Simulation summary

crystal; system; theory; remark; log10 of the net turnover frequency in s⁻¹ at 150 °C, neglecting competing reactions; log10 of the net turnover frequency in s⁻¹ at 250 °C, neglecting competing reactions; log10 of the net turnover frequency in s⁻¹ at 350 °C, neglecting competing reactions; log10 of the net turnover frequency in s⁻¹ at 450 °C, neglecting competing reactions
pristine Cu(111); reaction HCOOH → O2CH* + H* (by O-H scission), 0.88 nm² surface unit cell, gas-phase pressure of 10 Pa; transition-state theory on r2SCAN+rVV10; "this method missed its lab check on sticking probabilities; assumes that the H is carried off"; 2.7; 2.4; 2.2; 2.1